Calculated properties

## aluminum arsenide, (10-10)-cut slab, about 14 Å thick
PBEsol results
electron affinity (EA): 4.0 eV